| compound | space group | method | σ_abs/V for a small spherical nanoparticle in water at λ = 400–700 nm [μm²/μm³] | σ_abs/V for a small spherical nanoparticle in water at λ = 700–1350 nm [μm²/μm³] |
|---|---|---|---|---|
| BaPdBi2 | Cmmm | r2SCAN+rVV10 | 20 | 6.1 |
| AgScTe3 | P2_1/m, monoclinic | r2SCAN+rVV10 | 8.9 | 2.3 |
| LaY2Ag2Al7 | R-3m | r2SCAN | 13 | 4.0 |
| Yb2Ga | Pnma, orthorhombic | r2SCAN | 19 | 5.8 |
| CaMgAgAu | F-43m, cubic | r2SCAN | 37 | 1.8 |
| HoCuIn | P-62m | r2SCAN | 17 | 4.9 |
| V2CoPtH | P4/mmm, tetragonal | r2SCAN | 9.6 | 3.6 |
| CaLa2Ru6P6 | Immm, orthorhombic | r2SCAN | 16 | 7.2 |
| Ti4Zn2CN | P-3m1, trigonal | r2SCAN | 16 | 6.3 |
| LuNiAl2 | Cmcm, orthorhombic | r2SCAN | 17 | 4.6 |
| Ni2PdPt | Cmmm, orthorhombic | r2SCAN | 15 | 3.2 |
| SrNb4O6 | P4/mmm, tetragonal | r2SCAN | 17 | 6.3 |